Computed values

MACE-MPA-0 (machine-learned potential) predicts that the point defect Ni(Fe)⁰ in FeCoNiAl intermetallic (No. 216) (32-atom supercell, referenced to the pure elements) has a defect formation enthalpy ΔH_f of 0.02 eV.
WC predicts that the (110) surface of hafnium iron boride HfFeB₄ (No. 65) (11.1 Å thick film) (remark: doubtful: it includes the strain energy of another functional's geometry) has a surface energy σ of 3.57 J/m^2.
DFT-HSE06 predicts that the (001) surface of strontium tin fluoride SrSnF₆ (No. 225) (17.5 Å thick film) has a surface energy σ of 0.28 J/m^2.
DFT-PBEsol predicts that the (100) surface of Pt4Pd4Bi (I4/mmm) (12.7 Å film) has a vacuum work function of 4.90 eV.
PET-OMat-S (machine-learned potential) gives Co2NiPt3Si6 (Pm) an enthalpy of formation of -0.51 eV/atom.
mBEEF predicts that Co1 F6 Li1 Mg1 Na1 (No. 146) (remark: doubtful: the cell isn't fully relaxed) has an enthalpy of formation of -3.04 eV/atom.
PET-OMat-S (machine-learned potential) predicts that Ga4AlP5 (R3m) has a bulk modulus B_0 of 76 GPa.
DFT-r2SCAN predicts that the (112̄0) surface of Rh₂NiAl₄ intermetallic (No. 166) (10.3 Å thick film) has a vacuum work function of 4.79 eV.